First-principles data

We ran HSE06 hybrid DFT on interstitial oxygen in amorphous gallium zinc oxide (Ga:Zn = 1:1) (at a site where it rests at charge 0 as a peroxide ion, with O bonded to Ga at 1.94 Å, Zn at 2.05 Å, Zn at 2.06 Å, and O bonded to Zn at 1.95 Å, Zn at 2.33 Å, Zn at 2.41 Å) (remark: a learned potential made the glass; not checked against measurements, and a related check on crystals missed; one site in one model) and found that its transition level above valence band (0/-2) is 1.25 eV.

When the point defect K<sub>Si</sub> in alpha-Si<sub>3</sub>N<sub>4</sub> (P31c) (6c Wyckoff site, 4 N neighbors, mean distance 1.74 Å) is calculated with DD-RSH-CAM (remark: a charge may not be stable), the transition level above valence band (-1/-2) is 4.06 eV, the transition level below conduction band (-1/-2) is 3.19 eV, the transition level above valence band (-2/-3) is 4.14 eV and the transition level below conduction band (-2/-3) is 3.11 eV.

We ran HSE06 hybrid DFT on the point defect Ta<sub>i</sub> in 4H-SiC (remark: a lower state may be missing; spin-orbit coupling matters here, and is left out; less sure for a partly filled d or f shell; the host's gap may be too narrow; this method missed its lab check) and found that its transition level above valence band (0/-1) is 2.71 eV and its transition level below conduction band (0/-1) is 0.42 eV.

When Cu on In's site in free-standing monolayer InSe is calculated with rev-vdW-DF2 (remark: such values missed their lab check), the transition level above valence band (+2/+1) is -0.73 eV, the transition level below conduction band (+2/+1) is 2.19 eV, the transition level relative to the vacuum level (+2/+1) is -6.88 eV, the transition level above valence band (+1/0) is -0.09 eV, the transition level below conduction band (+1/0) is 1.55 eV and the transition level relative to the vacuum level (+1/0) is -6.25 eV.

We ran r2SCAN with HSE06 band edges on the point defect Mo<sub>Zr</sub> in tetragonal ZrO<sub>2</sub> (remark: less sure for a partly filled d or f shell; a charge may not be stable; the host's gap may be too narrow) and found that its transition level above valence band (0/-1) is 5.10 eV, its transition level below conduction band (0/-1) is 0.61 eV, its transition level above valence band (-1/-2) is 5.26 eV and its transition level below conduction band (-1/-2) is 0.45 eV.

We ran rev-vdW-DF2 on Re_Ti in free-standing monolayer TiS<sub>3</sub> (remark: depends on the cell's size; such values missed their lab check) and found that its transition level above valence band (0/-1) is 1.17 eV, its transition level below conduction band (0/-1) is -0.88 eV and its transition level relative to the vacuum level (0/-1) is -4.40 eV.

When an adatom of As on free-standing monolayer arsenene (buckled honeycomb) is calculated with r2SCAN+rVV10 (remark: depends on the cell's size; such values missed their lab check), the transition level above valence band (+1/0) is -0.18 eV, the transition level below conduction band (+1/0) is 2.10 eV, the transition level relative to the vacuum level (+1/0) is -5.85 eV, the transition level above valence band (0/-1) is 1.44 eV, the transition level below conduction band (0/-1) is 0.48 eV and the transition level relative to the vacuum level (0/-1) is -4.23 eV.

When the N_O defect in a-In-Ga-Zn-O with a cation ratio of In:Ga:Zn = 1:3:2 (on O site, pre-defect bond distances to Ga/Zn/In = 1.84/1.88/2.22 Å) is calculated with r2SCAN meta-GGA (remark: a learned potential made the glass; not checked against measurements, and a related check on crystals missed; one site in one model), the transition level above valence band (+1/-1) is 0.46 eV.

When F substituting for Se in free-standing monolayer 2H-MoSe<sub>2</sub> is calculated with HSE06 hybrid DFT (remark: a charge is only barely stable; such values missed their lab check), the transition level above valence band (0/-1) is 1.91 eV, the transition level below conduction band (0/-1) is 0.06 eV and the transition level relative to the vacuum level (0/-1) is -3.81 eV.

When the point defect C<sub>i</sub> in paratellurite (TeO<sub>2</sub>) is calculated with r2SCAN with HSE06 band edges (remark: a lower state may be missing; the host's gap may be too narrow), the transition level above valence band (0/-1) is 3.08 eV and the transition level below conduction band (0/-1) is 1.09 eV.

We ran DD-r2SCAN on the point defect Au<sub>i</sub> in wurtzite GaN (P6<sub>3</sub>mc) (total magnetic moment 0 μB for q = +1 and 1 μB for q = 0, metastable configuration at q = +1) and found that its transition level above valence band (+1/0) is 3.14 eV and its transition level below conduction band (+1/0) is 0.55 eV.

When CO on S's site in free-standing monolayer 2H-MoS2 is calculated with HSE06 hybrid DFT (remark: such values missed their lab check), the transition level above valence band (-1/-2) is 2.67 eV, the transition level below conduction band (-1/-2) is -0.45 eV and the transition level relative to the vacuum level (-1/-2) is -3.70 eV.

We ran r2SCAN+rVV10 on Al adatom on free-standing monolayer 2H-WSe<sub>2</sub> (remark: such values missed their lab check) and found that its transition level above valence band (+1/0) is 1.27 eV, its transition level below conduction band (+1/0) is 0.43 eV, its transition level relative to the vacuum level (+1/0) is -4.08 eV, its transition level above valence band (0/-1) is 1.96 eV, its transition level below conduction band (0/-1) is -0.26 eV and its transition level relative to the vacuum level (0/-1) is -3.38 eV.

We ran DD-RSH-CAM on the point defect Si<sub>Hf</sub> in monoclinic HfO<sub>2</sub> (P2<sub>1</sub>/c) and found that its transition level above valence band (0/-1) is 5.40 eV, its transition level below conduction band (0/-1) is 1.38 eV, its transition level above valence band (-1/-2) is 5.75 eV and its transition level below conduction band (-1/-2) is 1.03 eV.

We ran r2SCAN with HSE06 band edges + a polaron self-interaction correction on the point defect Be<sub>Al</sub> in alpha-AlF<sub>3</sub> (R-3c) (remark: the host's gap may be too narrow; this method missed its lab check) and found that its transition level above valence band (0/-1) is 3.72 eV and its transition level below conduction band (0/-1) is 6.79 eV.

We ran HSE06 hybrid DFT on an adsorbed F adatom on a free-standing single puckered layer of GeS (remark: one charge is never the lowest in HSE06 (negative U); such values missed their lab check) and found that its transition level above valence band (+1/0) is 1.34 eV, its transition level below conduction band (+1/0) is 1.12 eV, its transition level relative to the vacuum level (+1/0) is -4.25 eV, its transition level above valence band (0/-1) is 0.90 eV, its transition level below conduction band (0/-1) is 1.55 eV and its transition level relative to the vacuum level (0/-1) is -4.69 eV.

When substitutional point defect N_B in an unsupported h-BN monolayer is calculated with rev-vdW-DF2 (remark: such values missed their lab check), the transition level above valence band (+1/0) is 0.51 eV, the transition level relative to the vacuum level (+1/0) is -5.47 eV, the transition level above valence band (0/-1) is 4.74 eV and the transition level relative to the vacuum level (0/-1) is -1.23 eV.

When the point defect O<sub>i</sub> in low quartz (SiO<sub>2</sub>) (lowest formation energy configuration for each q) is calculated with DD-r2SCAN (remark: not checked against measurements), the transition level above valence band (-1/-2) is 6.29 eV, the pressure coefficient of the transition level's height above the valence band (-1/-2) is 120 meV/GPa and the pressure coefficient of the transition level's depth below the conduction band (-1/-2) is 9 meV/GPa.

We ran r2SCAN+rVV10 with spin–orbit coupling on an adatom of S on free-standing monolayer WS2 (2H) under 2% biaxial compression (remark: such values missed their lab check) and found that its transition level above valence band (0/-1) is 2.08 eV, its transition level below conduction band (0/-1) is -0.32 eV and its transition level relative to the vacuum level (0/-1) is -3.58 eV.

When Sb substituting for Mo in free-standing monolayer 2H-MoTe<sub>2</sub> is calculated with rev-vdW-DF2 (remark: such values missed their lab check), the transition level above valence band (0/-1) is 0.60 eV, the transition level below conduction band (0/-1) is 0.50 eV and the transition level relative to the vacuum level (0/-1) is -4.48 eV.

When Ta on Be's site in wurtzite BeO (P63mc) is calculated with r2SCAN with HSE06 band edges (remark: not converged with the cell's size; spin-orbit coupling matters here, and is left out; less sure for a partly filled d or f shell; an unsure finite-size correction; the host's gap may be too narrow), the transition level above valence band (-1/-3) is 8.12 eV and the transition level below conduction band (-1/-3) is 1.45 eV.

We ran PBEsol on r2SCAN geometries on Cu interstitial in a-ZnSnO<sub>3</sub> (lowest-energy site per supercell, averaged over supercells) (remark: not checked against measurements; a learned potential made the glass) and found that its transition level above valence band (+2/+1) is 0.44 eV.

We ran r2SCAN meta-GGA on the Mg<sub>C</sub>-As<sub>C</sub> complex in cubic diamond (C) (lowest formation energy configuration for each q) and found that its transition level above valence band (0/-1) is 2.78 eV, its pressure coefficient of the transition level's height above the valence band (0/-1) is 7 meV/GPa and its pressure coefficient of the transition level's depth below the conduction band (0/-1) is -2 meV/GPa.

When OH on Se's site in free-standing monolayer GaSe is calculated with r2SCAN+rVV10 with spin–orbit coupling (remark: such values missed their lab check), the transition level above valence band (+1/0) is 1.37 eV, the transition level below conduction band (+1/0) is 1.20 eV, the transition level relative to the vacuum level (+1/0) is -4.69 eV, the transition level above valence band (0/-1) is 1.55 eV, the transition level below conduction band (0/-1) is 1.02 eV and the transition level relative to the vacuum level (0/-1) is -4.51 eV.

When Bi_S in free-standing monolayer 1T-HfS<sub>2</sub> is calculated with r2SCAN+rVV10 with spin–orbit coupling (remark: such values missed their lab check), the transition level above valence band (0/-1) is 1.45 eV, the transition level below conduction band (0/-1) is 0.11 eV and the transition level relative to the vacuum level (0/-1) is -5.19 eV.

We ran r2SCAN+rVV10 with HSE06 band edges on the point defect P<sub>Ga</sub> in zincblende GaSb (remark: an unsure finite-size correction; a charge may not be stable; spin-orbit coupling matters here, and is left out) and found that its transition level above valence band (+2/+1) is 0.16 eV and its transition level below conduction band (+2/+1) is 0.72 eV.

We ran HSE06 hybrid DFT on an adatom of W on the S face of free-standing Janus 2H-WSSe monolayer (remark: the same atoms are lower as another defect; such values missed their lab check) and found that its transition level above valence band (+2/+1) is -0.46 eV, its transition level below conduction band (+2/+1) is 2.70 eV, its transition level relative to the vacuum level (+2/+1) is -6.28 eV, its transition level above valence band (+1/0) is 0.62 eV, its transition level below conduction band (+1/0) is 1.62 eV and its transition level relative to the vacuum level (+1/0) is -5.20 eV.

When the C<sub>i</sub>-S<sub>Si</sub> complex in diamond cubic Si (μ<sub>tot</sub>(q = +1) = 1 μB, μ<sub>tot</sub>(q = 0) = 0 μB) is calculated with HSE06 hybrid DFT (remark: the same atoms are lower as another defect), the transition level above valence band (+1/0) is 0.17 eV and the transition level below conduction band (+1/0) is 0.97 eV.

When the point defect P<sub>O</sub> in corundum (Al<sub>2</sub>O<sub>3</sub>) (total magnetic moment 1 μB for q = +2 and 0 μB for q = +1, metastable configuration at q = +1) is calculated with HISS (remark: one charge is never the lowest (negative U); this method missed its lab check), the transition level above valence band (+2/+1) is 3.37 eV and the transition level below conduction band (+2/+1) is 6.08 eV.

We ran r2SCAN with HSE06 band edges on the point defect Mo<sub>Ti</sub> in ordered PbZr<sub>0.5</sub>Ti<sub>0.5</sub>O<sub>3</sub> (R3m) (remark: less sure for a partly filled d or f shell; a charge may not be stable; the host's gap is unsure) and found that its transition level above valence band (+1/0) is 2.62 eV, its transition level below conduction band (+1/0) is 1.25 eV, its transition level above valence band (0/-1) is 2.81 eV and its transition level below conduction band (0/-1) is 1.07 eV.

We ran r2SCAN with HSE06 band edges + a hydrogenic model with r2SCAN's band mass on the point defect Na<sub>i</sub> in zincblende BP (F-43m) (remark: a lower state may be missing) and found that its transition level above valence band (+1/0) is 1.91 eV and its transition level below conduction band (+1/0) is 0.06 eV.

We ran HISS on the point defect Mn<sub>Si</sub> in zincblende Si<sub>0.5</sub>Ge<sub>0.5</sub> (atomically ordered alloy, net magnetization 3 μB/cell (q = 0), 4 μB/cell (q = -1)) (remark: may be a broken-symmetry spin state; this method missed its lab check) and found that its transition level above valence band (0/-1) is 0.48 eV and its transition level below conduction band (0/-1) is 0.87 eV.